Simulation summary

Calculations on Cu on Zr's site in monoclinic ZrO2 in P21/c (charge +1, spin 1, about C1 symmetry, nucleus: Zr with 7 O at 2.07 to 2.19 Å, 4.46 Å from the atom with the most spin) with r²SCAN on HSE06 geometries (remark: not checked against measurements; a lower, rearranged state exists) yield a quadrupole interaction constant eQV_zz/h for zirconium-91 of -43.2 MHz.

Calculations on Al replacing Hf in monoclinic HfZrO$_{4}$ (HZO) in Pc (polar orthorhombic phase, Hf and Zr in alternate (001) planes, charge +1, spin 1, about C1 symmetry, nucleus: Zr with 7 O at 2.04 to 2.29 Å, 3.8 Å from the atom with the most spin) with HSE06 (remark: a lower, rearranged state exists) yield a quadrupole interaction constant eQV_zz/h for zirconium-91 of -16.8 MHz, an asymmetry parameter η of 0.70, a net unpaired spin inside the atomic Voronoi polyhedron of -0.009 electrons, a s-orbital spin population in the atom's PAW sphere of -0.001 electrons and an atomic d spin population ρ$_{d}$ (PAW sphere) of -0.007 electrons.

With DD-PBE0 on HSE06 geometries, we obtain for interstitial Zr in diamond cubic Si in Fd-3m (charge +1, spin 3/2, about Td symmetry, nucleus: Zr with 10 Si at 2.52 to 2.81 Å, part of the defect and with the most spin) (remark: not checked against measurements) a quadrupole interaction constant eQV_zz/h for zirconium-91 of 0.00 MHz.

With DD-PBE0 on HSE06 geometries, we obtain for a Si-site vacancy in zircon-type ZrSiO$_{4}$ (charge -3, spin 1/2, about Cs symmetry, nucleus: Zr with 8 O at 1.98 to 2.41 Å, 2.15 Å from the atom with the most spin) (remark: this charge is never the stable one) a quadrupole interaction constant eQV_zz/h for zirconium-91 of 17.0 MHz and a net unpaired spin inside the atomic Voronoi polyhedron of -0.006 electrons.